Within HSE, the indium-iron pair (In$_{Si}$–Fe$_{i}$) in Si (charge +1, spin 2, about Cs symmetry, nucleus: Si with 4 Si at 2.36 Å, 5.93 Å from the atom with the most spin, mean of 2 alike) is found to have a spin density integrated over the atom's Voronoi cell of 0.020 electrons, a net s-electron spin within the atom's projector augmented-wave sphere of 0.002 electrons, a site-projected net spin of p character (PAW sphere) of 0.007 electrons and a d contribution to the site's PAW-sphere spin magnetisation of 0.001 electrons.
Within r2SCAN on HSE06 geometries, Au on Hf's site in monoclinic HfO2 (P21/c) (charge +2, spin 1/2, about C1 symmetry, nucleus: Hf with 7 O at 2.01 to 2.29 Å, 2.19 Å from the atom with the most spin, mean of 2 alike) is found to have a spin density integrated over the atom's Voronoi cell of -0.010 electrons.
A boron-for-silicon substitution in 3C-SiC (3C polytype, charge 0, spin 1/2, about C3v symmetry, nucleus: C with 1 B at 1.65 Å and 3 Si at 1.91 Å, 3.12 Å from the atom with the most spin, mean of 3 alike) was studied in r2SCAN on HSE06 geometries, where its spin density integrated over the atom's Voronoi cell equals 0.035 electrons.
Within r2SCAN on HSE06 geometries, Pt on Si's site in beta-Si3N4 (P63/m) (charge +1, spin 1/2, about Cs symmetry, nucleus: Si with 4 N at 1.72 to 1.75 Å, 2.98 Å from the atom with the most spin, mean of 2 alike) is found to have a spin density integrated over the atom's Voronoi cell of 0.003 electrons.